Mo3B2 in P4/mbm, (100) surface, 12.1 Å film | GGA-PBE | D(E) averaged from about 0.2 eV below to about 0.2 eV above EF: 0.558 states/eV per atom
NbWMo in Fmm2, (010) facet, 4.5 Å film | GGA-PBEsol | D(E) averaged from about 0.2 eV below to about 0.2 eV above EF: 1.072 states/eV per atom
AuAgAl in R3m, (11-20) facet, 5.9 Å film | GGA-PBEsol | D(E) averaged from about 0.2 eV below to about 0.2 eV above EF: 0.301 states/eV per atom
VNiSi in F-43m | r²SCAN | D(E) averaged from about 0.2 eV below to about 0.2 eV above EF: 1.123 states/eV per atom | mean magnitude of the group velocity on the Fermi surface: 1.478 10⁵ m/s | spin polarisation near the Fermi level: 96.82 % | largest on-site spin moment: 0.977 μB